Q: What does DFT-r2SCAN give for Ca₃Y₇Ge₆ (P312)?
A: The average vacancy-set energy is 1.71 eV.

Q: What does DFT-r2SCAN give for ZrTaBe₂Si₂ (P-3m1)?
A: The average vacancy-set energy is 0.47 eV.

Task: estimate the DFT-r2SCAN result for Ca₂YHf₃Sb₆ (C2/m).
Answer: average vacancy-set energy 2.11 eV

Q: What does DFT-r2SCAN give for Y2Ge3 (Fmmm)?
A: The average vacancy-set energy is 1.70 eV.

Task: estimate the DFT-r2SCAN result for Ho₂ScRu₂Si₃ (Cmcm).
Answer: average vacancy-set energy 2.60 eV

Q: What does DFT-r2SCAN give for Ba₄CuZn₃Si₁₉ (R3c)?
A: The average vacancy-set energy is 1.89 eV.

Task: estimate the DFT-r2SCAN result for Zr₃Ni (Cmcm).
Answer: average vacancy-set energy 1.88 eV

Q: What does DFT-r2SCAN give for V₂Tc (P-3m1)?
A: The average vacancy-set energy is 3.17 eV.